Calculated properties

With one-shot HSE06 on r2SCAN+rVV10 orbitals and geometries, we obtain for a freestanding (100)-oriented Hf₀.₅Zr₀.₅O₂ thin film 6 cation layers thick, cut from the ferroelectric orthorhombic Pca2_1 phase (polar axis c, Hf and Zr in alternate planes, 1×2 cell, bare, doped with 1 Sr for Hf and 1 O vacancy per 51 Å² cell, dopants in the outermost cation layer at the face with the lower vacuum level before doping) (remark: the same calculation in r2SCAN+rVV10 missed its lab check) a segregation energy from the film's middle (negative if favorable) of -1.847 eV per Sr.